Calculated properties

ωB97X-D3(BJ) run on product complex of the gas-phase abstraction TaH3Cp2 + Br → TaH2Cp2 + HBr, spin multiplicity 2 finished: Ta-H distance (bond that the reaction breaks) = 2.65 Å, Ta-H Mayer bond order (bond that the reaction breaks) = 0.10, Br-H distance (bond that the reaction forms) = 1.49 Å, Br-H Mayer bond order (bond that the reaction forms) = 0.78
ωB97X-D3(BJ) run on gas-phase protolysis TaHCp2(OH)2 + H2O → TaCp2(OH)3 + H2 finished: Ta-H distance (reacting bond in the first reactant) = 1.75 Å, Ta-H Mayer bond order (reacting bond in the first reactant) = 0.89, Hirshfeld charge on the Ta in the first reactant = 0.53 e, H-O distance (reacting bond in the second reactant) = 0.96 Å, H-O Mayer bond order (reacting bond in the second reactant) = 1.00